Calculations on a Zr atom (bonded to 4 N) of intact adsorbed Zr(NMe2)4 on pristine W(110) (coverage 0.88 per nm²) with r²SCAN on r²SCAN+rVV10 geometries (remark: at best metastable, as a reacted form is lower) yield a Bader atomic charge q(Zr) in the electronic ground state of 2.12 e, a Bader atomic charge q(Zr) in the core-hole final state, hole charge counted of 1.77 e and a screening electrons gained by the adsorbate with the core hole (Bader count, which overstates charge transfer) of 1.09.
Calculations on Zr interstitial in hydrogenated amorphous silicon nitride (a-SiN:H, 20 at.% H) (charge 0, mean over cells) with DFT-r2SCAN (remark: the glass is a bond-switching model; the guest binds to a flaw of the glass in some cells) yield a Q<sub>Bader</sub>(Zr) at the initial minimum of the migration path of 2.35 e, a total spin moment at the initial state (IS) of the hop of 0.0 μB, a nearest-neighbour distance of Zr in the initial state of migration of 1.83 Å and a strain energy of the glass in the initial state of migration of 10.58 eV.
Calculations on N<sub>O</sub>-Ti<sub>Hf</sub> in ordered Hf<sub>0.5</sub>Zr<sub>0.5</sub>O<sub>2</sub> in Pc, #7 (polar orthorhombic phase, Hf and Zr in alternate (001) planes, charge -1, on the O site with 2 Hf at 2.12 to 2.24 Å and 2 Zr at 2.15 to 2.26 Å) with DFT-r2SCAN yield an atoms-in-molecules (AIM) charge of one zirconium atom 3.9 Å from the defect's center of 2.66 e, an atoms-in-molecules (AIM) charge of one hafnium atom 4.6 Å from the defect's center of 2.65 e and an atoms-in-molecules (AIM) charge of one oxygen atom 4.9 Å from the defect's center of -1.33 e.
Calculations on the point defect Zr<sub>Ta</sub> in tetragonal Ta<sub>4</sub>N<sub>5</sub> in I4/m, #87 with DFT-r2SCAN yield a partial charge on zirconium from Bader analysis of 2.14 e, an atomic magnetic moment of zirconium of 0 μB, a V<sub>rel</sub> of 3.7 Å^3 and a shortest zirconium-nitrogen distance of 2.15 Å.
With r²SCAN on r²SCAN+rVV10 geometries, we obtain for a surface Zr atom (bonded to 6 O, and to Cl of the adsorbate; 1.1 Å below the adsorbate-free surface's top heavy atom; one of 2 alike) beside intact adsorbed AlCl3 on ZrO<sub>2</sub>(-111) (monoclinic, clean surface) (coverage 0.75 per nm²) (remark: at best metastable, as a reacted form is lower) a Bader atomic charge q(Zr) in the electronic ground state of 2.65 e and a Bader atomic charge q(Zr) in the core-hole final state, hole charge counted of 2.68 e.
With DFT-r2SCAN, we obtain for an additional zirconium atom in the amorphous HfO<sub>2</sub> matrix (charge +4, mean over cells' lowest sites) (remark: a learned potential made the glass) a Bader partial charge of zirconium of 2.66 e and a M<sub>tot</sub> of 0.0 μB.
With r²SCAN on r²SCAN+rVV10 geometries, we obtain for a Zr atom (bonded to 3 N and 5 C, and to Al of the surface) of intact adsorbed ZrCp(NMe2)3 on bare Al(111) (coverage 0.91 per nm²) (remark: partly dissociated, with a bond stretched by over 18%) a Bader atomic charge q(Zr) in the electronic ground state of 2.05 e, a Bader atomic charge q(Zr) in the core-hole final state, hole charge counted of 1.61 e and a screening electrons gained by the adsorbate with the core hole (Bader count, which overstates charge transfer) of 1.16.
With r²SCAN on r²SCAN+rVV10 geometries, we obtain for a Zr atom (bonded to 3 N and 5 C, and to Si of the surface) of intact adsorbed ZrCp(NMe2)3 on bare, unpassivated (001) surface of the C54 polymorph of TiSi<sub>2</sub> (coverage 0.64 per nm²) (remark: the thin slab distorts; the surface is metastable, as it has a lower form; at best metastable, as a reacted form is lower) a Bader atomic charge q(Zr) in the electronic ground state of 2.12 e, a Bader atomic charge q(Zr) in the core-hole final state, hole charge counted of 1.72 e and a screening electrons gained by the adsorbate with the core hole (Bader count, which overstates charge transfer) of 1.15.
With r²SCAN on r²SCAN+rVV10 geometries, we obtain for a Zr atom (in C9H17N2O3Zr; bonded to 2 N and 3 C, and to O of the surface) of the adsorbed product of the step O-Zr(C5H5)(NMe2)2* + O3 → O-Zr(NMe2)2(C5H5O3)* (earlier: ZrCp(NMe2)3 binds at O-H and loses NMe2 as HNMe2) on (101) surface of α-cristobalite SiO<sub>2</sub> with a single-silanol density of 4.9 nm⁻² (coverage 0.61 per nm²) (remark: the product may have lower forms) a Bader atomic charge q(Zr) in the electronic ground state of 2.30 e, a Bader atomic charge q(Zr) in the core-hole final state, hole charge counted of 2.19 e and a screening electrons gained by the adsorbate with the core hole (Bader count, which overstates charge transfer) of 0.18.
Calculations on a Zr atom (in C4H12N2Zr; bonded to 2 N, and to 3 O of the surface) of the adsorbed product of the step O-H* + O-Zr(NMe2)3* → (O)2Zr(NMe2)2* + HNMe2 (earlier: Zr(NMe2)4 binds at O-H and loses NMe2 as HNMe2) on hydroxylated hexagonal La2O3(0001), with 10.0 OH per nm² (coverage 0.83 per nm²) with r²SCAN on r²SCAN+rVV10 geometries (remark: one of several forms of this termination; the surface is metastable, as it has a lower form; the product may have lower forms; a little less sure, as it converged slowly) yield a Bader atomic charge q(Zr) in the core-hole final state, hole charge counted of 2.46 e and a screening electrons gained by the adsorbate with the core hole (Bader count, which overstates charge transfer) of 0.53.
Calculations on the point defect Zr<sub>Mo</sub> in tetragonal Mo<sub>2</sub>N in I4<sub>1</sub>/amd, #141 with DFT-r2SCAN yield a partial charge on zirconium from Bader analysis of 1.61 e, an atomic magnetic moment of zirconium of 0 μB, a V<sub>rel</sub> of 4.8 Å^3 and a shortest zirconium-nitrogen distance of 2.16 Å.
With DFT-r2SCAN, we obtain for Zr migration by the vacancy mechanism in Pd2Si in P-62m (on Pd's site, paired with a vacancy of Pd) a Bader charge on Zr at the saddle point of 1.69 e, a local magnetic moment on Zr in the transition state of 0 μB, a transition-state relaxation volume of 7.4 Å^3, a closest Zr-Si contact in the saddle-point configuration of 2.75 Å and a closest Zr-Pd contact in the saddle-point configuration of 2.75 Å.
Calculations on Ga<sub>Al</sub>-Zr<sub>Al</sub> in α-Al<sub>2</sub>O<sub>3</sub> (charge +1, atom: Zr with 6 O at 1.99 to 2.14 Å, part of the defect) with DFT-r2SCAN yield a ground-state q<sub>Bader</sub>(Zr) of 2.65 e.
Calculations on an additional zirconium atom in the amorphous Ru<sub>50</sub>Ti<sub>50</sub> matrix (relaxed from the largest voids, mean over sites) with DFT-r2SCAN (remark: a learned potential made the glass) yield a Q<sub>B</sub>(Zr) at the TS of the lowest-E<sub>a</sub> hop of 1.10 e, a volume of the Bader basin of Zr at the easiest hop's saddle of 14.6 Å^3, a local moment on the Zr atom at the top of the lowest migration barrier of 0 μB and a shortest interatomic distance to Zr at the saddle point of the minimum-barrier jump of 2.50 Å.